r²SCAN run on W2GaC (10-10) surface (space group P63/mmc, No. 194) finished: work function Φ = 4.17 eV
HSE run on zirconium nitride fluoride (space group P21/c, No. 14) finished: largest eigenvalue of the κ_l tensor at 300 K (HSE06 + BTE) = 8.04 W/(m K)